Calculated properties

According to PBE+D3(BJ), Ge4S5Se3 (space group P3m1, trigonal) (on the lattice of Sn4S5Se3) (remark: doubtful: the gap is so narrow that the bands may be crossed or inverted) has a computed smallest valence-to-conduction band gap at the same k-point of 0.051 eV.